DFT results

Calculations on a 2D slab of Mo3 S2 Se3 Te1 [Cm] (1 layer) with HISS (remark: doubtful) yield an ionization potential of 5.5 eV.

With HSE, we obtain for the Ge_Bi defect in Bi1 Ga1 Ni5 [P4/mmm] (1 in 4) a density of states within about 0.4 eV of the Fermi level of 0.338 states/eV per atom.

With r2SCAN+rVV10, we obtain for the V_Ti^{0} defect (site 8 of 8) in Ge2 Ni1 Pt1 Ti2 [Pm] (48-atom cell, from the pure elements) a formation energy of 4.9 eV.

Calculations on a (100) film of MgMnGe (about 8 Å thick, with In for the outermost Mg) with GGA-PBEsol yield a mean distance to the nearest neighbour of 2.552 Å, a height between the outermost atoms of 6.183 Å and a distance from a replaced site to the nearest atom of the rest of the film of 2.883 Å.